DFT results

| Crystal | Space group | System | Theory | Remark | Result |
|---|---|---|---|---|---|
| BeZnSi2N4 | I-4, tetragonal | V_N defect | r²SCAN with HSE06 band edges | further charges may be stable | zero-phonon line for hole capture in charge state 0 3.75 eV; Franck–Condon shift for hole capture at charge 0 0.70 eV; ⟨ħω⟩ (h⁺ capture, initial q = 0) 76 meV; lower bound to the Huang-Rhys S factor for hole capture at a centre in charge state 0 9.2; classical hole capture barrier (q = 0) 3.28 eV; PL band maximum ħω_max for radiative capture of a VBM hole in charge state 0 3.04 eV |
| ordered TiGe0.125Si0.875 | P-1, triclinic | P as a dilute alloying solute | r2SCAN | it replaces Ge; with a chemical potential of 0.0 eV for the replaced atom | impurity solution energy relative to its pure element -0.89 eV |